Simulation summary

According to PET-OMat-S (machine-learned potential), VCoSi (space group P$\bar{6}$2m) has a G$_{Hill}$ of 99.03 GPa, a Young's modulus (Voigt–Reuss–Hill average) of 253.8 GPa, a C$_{11}$ of 316.9 GPa, a C$_{12}$ of 114.9 GPa, a C$_{13}$ of 154.6 GPa and a C$_{33}$ of 261.5 GPa.
According to r2SCAN, SrB$_{6}$ (space group Pm$\bar{3}$m) (in the unit cell of LaB$_{6}$) has an avg. NN distance r$_{NN}$ of 1.879 Å and an avg. NN distance at the Sr site (24 neighbors) of 3.054 Å.